GGA-PBEsol gives Nb2Ta3VC3 (P3m1, trigonal) a shear modulus (Hill average) of 115.4 GPa, a Young's modulus (Hill average) of 299.8 GPa, an elastic constant C11 of 464.4 GPa, an elastic constant C12 of 154.8 GPa, an elastic constant C13 of 131.3 GPa and an elastic constant C33 of 480.4 GPa.
MACE-MPA-0 (machine-learned potential) predicts that AgLaSi (I41md, tetragonal) has a shear modulus (Hill average) of 30.49 GPa, a Young's modulus (Hill average) of 78.56 GPa, an elastic constant C11 of 99.83 GPa, an elastic constant C12 of 39.22 GPa, an elastic constant C13 of 40.54 GPa and an elastic constant C33 of 117.6 GPa.
EAM (force field) gives Au7Ni (Fm-3m, cubic) a shear modulus (Hill average) of 33.38 GPa, a Young's modulus (Hill average) of 93.97 GPa, an elastic constant C11 of 193.3 GPa, an elastic constant C12 of 157.1 GPa, an elastic constant C44 of 50.29 GPa and a Poisson's ratio (Hill average) of 0.407.
GGA-PBEsol gives ordered Rb2Se0.5Te0.5 (R-3m, rhombohedral) a shear modulus (Hill average) of 6.12 GPa, a Young's modulus (Hill average) of 16.02 GPa, an elastic constant C11 of 21.46 GPa, an elastic constant C12 of 9.90 GPa and an elastic constant C13 of 10.23 GPa.
PET-OMat-S (machine-learned potential) gives Li3CuCl4 (R3m) a shear modulus (Hill average) of 9.70 GPa, a Young's modulus (Hill average) of 26.25 GPa, an elastic constant C11 of 47.44 GPa, an elastic constant C12 of 24.98 GPa, an elastic constant C13 of 19.24 GPa and an elastic constant C33 of 47.23 GPa.
PET-OMat-S (machine-learned potential) gives Cr2InB (P63/mmc) a shear modulus (Hill average) of 88.66 GPa, a Young's modulus (Hill average) of 214.1 GPa, an elastic constant C11 of 220.7 GPa, an elastic constant C12 of 33.32 GPa, an elastic constant C13 of 84.77 GPa and an elastic constant C33 of 276.0 GPa.
Stillinger-Weber (force field) gives ordered Cd0.75Zn0.25Te (Pm, monoclinic) a shear modulus (Hill average) of 20.34 GPa, a Young's modulus (Hill average) of 53.07 GPa, a Poisson's ratio (Hill average) of 0.305, a longitudinal speed of sound in a polycrystal of 3.524 km/s, a transverse speed of sound in a polycrystal of 1.867 km/s and an elastic Debye temperature of 194.7 K.
PET-MAD-S 1.6 (machine-learned potential) predicts that La2MgN2 (I4/mmm, tetragonal) has a shear modulus (Hill average) of 56.09 GPa, a Young's modulus (Hill average) of 139.8 GPa, an elastic constant C11 of 166.0 GPa, an elastic constant C12 of 73.46 GPa, an elastic constant C13 of 57.88 GPa and an elastic constant C33 of 126.2 GPa.
SevenNet-0 (machine-learned potential) predicts that ordered Mg0.2Cd0.2Zn0.6Se (R3m, rhombohedral) has a shear modulus (Hill average) of 17.50 GPa, a Young's modulus (Hill average) of 47.04 GPa, an elastic constant C11 of 74.08 GPa, an elastic constant C12 of 41.05 GPa, an elastic constant C13 of 33.67 GPa and an elastic constant C33 of 88.10 GPa.
MACE-MPA-0 (machine-learned potential) gives VMo2Ti (F-43m, cubic) a shear modulus (Hill average) of 45.18 GPa, a Young's modulus (Hill average) of 125.7 GPa, an elastic constant C11 of 318.3 GPa, an elastic constant C12 of 128.2 GPa, an elastic constant C44 of 26.05 GPa and a Poisson's ratio (Hill average) of 0.391.
PET-MAD-S 1.6 (machine-learned potential) predicts that Ga4AuAg5Ca2 (Immm, orthorhombic) has a shear modulus (Hill average) of 35.83 GPa, a Young's modulus (Hill average) of 92.84 GPa, a highest zone-centre vibration of the computed cell of 229.7 cm⁻¹, an energy of mixing from CaAg3Ga2 and CaAu3Ga2 in the Cmmm structure of -3.153 meV/atom, a Poisson's ratio (Hill average) of 0.296 and a longitudinal speed of sound in a polycrystal of 3.974 km/s.
PET-OMAD-S (machine-learned potential) gives SnHfS4 (Pnc2, orthorhombic) a shear modulus (Hill average) of 29.20 GPa, a Young's modulus (Hill average) of 78.34 GPa, a highest zone-centre vibration of the computed cell of 374.1 cm⁻¹, an energy of mixing from SnS2 and HfS2 in the Pbcn structure of 12.38 meV/atom, a Poisson's ratio (Hill average) of 0.342 and a longitudinal speed of sound in a polycrystal of 4.729 km/s.
BEEF-vdW gives ordered In0.5Al0.5Cl3 (C2, monoclinic) a shear modulus (Hill average) of 7.98 GPa, a Young's modulus (Hill average) of 20.83 GPa and a Poisson's ratio (Hill average) of 0.304.
SevenNet-0 (machine-learned potential) predicts that ScYN2 (C2/m, monoclinic) has a shear modulus (Hill average) of 100.0 GPa, a Young's modulus (Hill average) of 254.2 GPa, a Poisson's ratio (Hill average) of 0.271, a longitudinal speed of sound in a polycrystal of 7.919 km/s, a transverse speed of sound in a polycrystal of 4.438 km/s and an elastic Debye temperature of 621.7 K.
PET-OMAD-S (machine-learned potential) gives ordered Hg0.25Zn0.75Se0.5Te0.5 (Cm, monoclinic) a shear modulus (Hill average) of 20.26 GPa, a Young's modulus (Hill average) of 53.74 GPa, a Poisson's ratio (Hill average) of 0.326, a longitudinal speed of sound in a polycrystal of 3.529 km/s, a transverse speed of sound in a polycrystal of 1.793 km/s and an elastic Debye temperature of 200.2 K.
PET-OMat-S (machine-learned potential) gives GaCdPt2 (P4/mmm, tetragonal) a shear modulus (Hill average) of 34.87 GPa, a Young's modulus (Hill average) of 96.93 GPa, an elastic constant C11 of 197.2 GPa, an elastic constant C12 of 99.55 GPa, an elastic constant C13 of 136.2 GPa and an elastic constant C33 of 185.1 GPa.
HSE predicts that Cu2Mg2Eu3P4 (P-3m1, trigonal) has a shear modulus (Hill average) of 48.27 GPa, a Young's modulus (Hill average) of 115.5 GPa, an elastic constant C11 of 140.8 GPa, an elastic constant C12 of 36.86 GPa, an elastic constant C13 of 30.82 GPa and an elastic constant C33 of 100.7 GPa.
GGA-PBEsol predicts that ordered CsK0.5Rb0.5Te (P-4m2, tetragonal) has a shear modulus (Hill average) of 4.56 GPa, a Young's modulus (Hill average) of 12.17 GPa, an elastic constant C11 of 18.09 GPa, an elastic constant C12 of 10.17 GPa and an elastic constant C13 of 8.41 GPa.
PET-OMAD-S (machine-learned potential) gives chalcopyrite ZnSiN2 a shear modulus (Hill average) of 111.0 GPa, a Young's modulus (Hill average) of 281.5 GPa, an elastic constant C11 of 298.0 GPa, an elastic constant C12 of 149.1 GPa, an elastic constant C13 of 160.4 GPa and an elastic constant C33 of 282.7 GPa.
GGA-PBEsol gives LiRbGeF6 (P312, trigonal) a shear modulus (Hill average) of 13.43 GPa, a Young's modulus (Hill average) of 34.73 GPa, an elastic constant C11 of 49.12 GPa, an elastic constant C12 of 20.04 GPa and an elastic constant C13 of 17.17 GPa.
PET-OMat-S (machine-learned potential) predicts that Al4NPSbAs (I-4, tetragonal) has a shear modulus (Hill average) of 44.67 GPa, a Young's modulus (Hill average) of 113.8 GPa, an elastic constant C11 of 126.2 GPa, an elastic constant C12 of 64.76 GPa, an elastic constant C13 of 63.98 GPa and an elastic constant C33 of 117.5 GPa.
GGA-PBEsol predicts that SnGe3O8 (Cmmm) has a shear modulus (Hill average) of 116.0 GPa, a Young's modulus (Hill average) of 295.4 GPa, a Poisson's ratio (Hill average) of 0.273, a longitudinal speed of sound in a polycrystal of 7.644 km/s and a transverse speed of sound in a polycrystal of 4.270 km/s.
SevenNet-l3i5 (machine-learned potential) gives Pb2ZrNbO6 (R3m) a shear modulus (Hill average) of 38.20 GPa, a Young's modulus (Hill average) of 103.9 GPa, an elastic constant C11 of 179.0 GPa, an elastic constant C12 of 102.0 GPa, an elastic constant C13 of 96.85 GPa and an elastic constant C33 of 163.5 GPa.
PET-OMat-S (machine-learned potential) gives V2SnSrO8 (P-3m1, trigonal) a shear modulus (Hill average) of 10.67 GPa, a Young's modulus (Hill average) of 30.43 GPa, a Poisson's ratio (Hill average) of 0.426, a longitudinal speed of sound in a polycrystal of 4.715 km/s, a transverse speed of sound in a polycrystal of 1.689 km/s and an elastic Debye temperature of 226.0 K.